Computed values

Formula	Symmetry	System	Theory	Remark	Binding energy of the solute–vacancy pair (positive values mean binding) [eV]
NiSi2	Fm-3m	Pt migration by the vacancy mechanism, on Si's site, paired with a vacancy of Si	optB86b-vdW on r2SCAN geometries	not checked against measurements; a lower, disordered structure isn't counted; may not be converged with the cell's size	-0.30
Al1 Ir1	Pm-3m, cubic	Co diffusion via vacancies, substitutional on the Ir site, paired with V_Ir	r²SCAN	not checked against measurements; the ideal crystal is unstable in this method; may not be converged with the cell's size	-0.24
Al1 Rh1	Pm-3m, cubic	Ca diffusion via vacancies, substitutional on the Rh site, paired with V_Rh	PBEsol on r2SCAN geometries	not checked against measurements; may not be converged with the cell's size	0.26
C1 Mo1	P-6m2, hexagonal	Ni diffusion via vacancies, substitutional on the Mo site, paired with V_Mo	r²SCAN	not checked against measurements	0.47
Ir1 O2	P42/mnm, tetragonal	Zr diffusion via vacancies, substitutional on the Ir site, paired with V_Ir	r²SCAN	not checked against measurements; a structure wasn't relaxed in its final electronic state	0.24
Mo2C	Pbcn	Sn migration by the vacancy mechanism, on Mo's site, paired with a vacancy of Mo, axes a < c < b	optB86b-vdW on r2SCAN geometries	not checked against measurements; the host rearranges differently round the pair and the lone vacancy	1.56
Si2 Ta1	P6222, hexagonal	Be diffusion via vacancies, substitutional on the Si site, paired with V_Si	RPBE on r2SCAN geometries	not checked against measurements	-0.09
Al1 Ni1	Pm-3m, cubic	Os diffusion via vacancies, substitutional on the Ni site, paired with V_Ni	r²SCAN	not checked against measurements	0.05